First-principles data

| Crystal | Symmetry | Theory | Result | expt. |
|---|---|---|---|---|
| PtNi2Si | I4/mcm | HSE06 hybrid DFT | electronic density of states near the Fermi level (within about 0.4 eV) 0.295 states/eV per atom | - |
| rhombohedral nickel carbide | - | DFT (PBEsol) | E_f 0.01 eV atom⁻¹ | Ni3C (hexagonal, R-3c): formation enthalpy 36 kJ/mol (298 K) |
| In3GaS4 | Pm | DFT (PBEsol) | bulk modulus B 34 GPa | - |
| Cu2SnS2Se | Imm2 | r2SCAN meta-GGA | E_f -0.41 eV atom⁻¹ | - |